First-principles data

crystal; case; method; remark; result
freestanding polar orthorhombic (Pmn2_1) HfO₂ (101) slab with 6 cation layers; indexed on a 3.4 × 5.1 × 3.8 Å cell, with 1 × (OH⁻ added on the positive face and H⁺ added on the negative face) per 26 Å² cell, faces named by its polarization as cut; HSE06 on r²SCAN+rVV10 geometries; not checked against measurements; energy of the crystal that it was cut from relative to the bulk monoclinic (P21/c) phase 135.6 meV per cation
β-Si₃N₄; Cr at the Si position, charge -1, spin 3/2, about Cs symmetry, nucleus: Si with 4 N at 1.68 to 1.74 Å, 3.1 Å from the atom with the most spin; DD-PBE0 on HSE06 geometries; the isotropic part lacks core polarization; "isotropic ²⁹Si hyperfine coupling a -4.69 MHz; axial ²⁹Si hyperfine coupling b (A∥ = a + 2b) -0.60 MHz"